DFT results

crystal	system	method	remark	activation energy from the adsorbed state [eV]	energy of the transition state with respect to the separated reactants [eV]
SiOCH model surface of methylated a-SiO2 (2.8 Si-CH3/nm², 1.4 OH/nm²)	reaction OH* + PhSH → SPh* + H2O (PhSH = benzenethiol), 1.45 nm² supercell	HSE06-D3(BJ)//r2SCAN+rVV10	r2SCAN+rVV10 missed its lab check on barriers; one patch of a glass that a learned potential made; the slab may have a lower form	1.90	0.92